{"compound": "RuCl2(CO)3* → RuCl2(CO)2* + CO* on Ru(0001) precovered with 13.8 Al atoms/nm²", "system": "surface cell area 1.02 nm²", "method": "RPBE//rev-vdW-DF2", "remark": "an adsorbed state may be short-lived; it may split as it lands; the surface itself rearranges; only an estimate, as no saddle converged", "E_a from the adsorbed reactant [eV]": 1.07}
{"compound": "reaction Ir(MeCp)(chd)* → Ir(cyclo[C(CH2)CHCHCHCH])(chd)* + H* on Ir(100)", "system": "chd: 1,3-cyclohexadiene", "method": "RPBE//rev-vdW-DF2", "remark": "an adsorbate's ring lies on the surface, and has nearly left its metal", "E_a from the adsorbed reactant [eV]": 0.91}
{"compound": "*CH3CH2I → *CH2CH2I + *H on Mo(110) predosed with iodine to 5.3 atoms nm⁻²", "system": "surface cell area 1.12 nm²", "method": "RPBE//rev-vdW-DF2", "remark": "the barrier may be too high, as the path starts above the reactants' lowest state; the saddle is mainly another motion than the bond's breaking; further bonds break past the saddle; the reactant is unbound in this method, so this means little", "E_a from the adsorbed reactant [eV]": 0.87}
{"compound": "H2_ad → 2 H_ad on Rh(111) with a preadsorbed F layer of 11.9 atoms nm⁻²", "system": "surface cell area 1.01 nm²", "method": "RPBE//rev-vdW-DF2", "remark": "the saddle has no imaginary mode on a rigid slab; the saddle is mainly another motion than the bond's breaking; the top lies below the separated reactants or products", "E_a from the adsorbed reactant [eV]": 0.80, "activation energy of the reverse reaction from the separately adsorbed products [eV]": -0.01, "apparent activation energy relative to the gas-phase reactant [eV]": 0.85, "difference in gas-referenced transition-state energy between the covered and clean surfaces (covered − clean) [eV]": 1.04}
{"compound": "the reaction CH2CHCCH* → CH2CHCC* + H* on Al-terminated Ni2Al3(10-11)", "method": "rev-vdW-DF2", "remark": "this method missed its lab check", "E_a from the adsorbed reactant [eV]": 1.58, "apparent activation energy relative to the gas-phase reactant [eV]": -2.05}
{"compound": "reaction CH3N* → CH2N* + H* on Al-terminated D023-ZrAl3(110)", "method": "RPBE//rev-vdW-DF2", "E_a from the adsorbed reactant [eV]": 1.18}
{"compound": "the reaction cyclo[C(CH2CH3)(SiH3)CHCHCHCH]* → cyclo[C(CH2CH3)(SiH2)CHCHCHCH]* + H* on Co/Si-terminated CoSi2(110)", "method": "RPBE//rev-vdW-DF2", "remark": "the barrier may be too low, as DFT didn't follow the whole path; it probably has a faster way to split", "E_a from the adsorbed reactant [eV]": 1.34, "apparent activation energy relative to the gas-phase reactant [eV]": 1.18}
{"compound": "reaction H2* → 2 H* on Al-terminated θ-CuAl2(001) precovered with 7.5 I per nm²", "system": "surface cell area 1.46 nm²", "method": "rev-vdW-DF2", "remark": "this method missed its lab check on clean surfaces' barriers; the surface itself rearranges; the layer rearranges into a higher form than its reference, and a lower one may exist; may include a further rebuilding of the surface", "E_a from the adsorbed reactant [eV]": 1.23, "activation energy of the reverse reaction from the separately adsorbed products [eV]": 1.10, "apparent activation energy relative to the gas-phase reactant [eV]": 1.16, "difference in gas-referenced transition-state energy between the covered and clean surfaces (covered − clean) [eV]": 0.58}